First-principles data

## TaReS2Se2 (P3m1)
r2SCAN+rVV10 results
computed Eg: 0.0 eV

## trigonal GaAlNAs (P3m1, #156), +1.6% biaxial strain parallel to (0001)
RPBE results
computed Eg: 0.0 eV

## BaPbZr2O6 (Pmm2), +1% biaxial strain in the (001) plane
HSE06@PBE results
computed Eg: 4.8 eV

## monoclinic HfS3 (P21/m, #11)
r2SCAN+rVV10 results
computed Eg: 1.4 eV
experiment: optical gap = 2.8 eV (ZrSe3 type, optical absorption)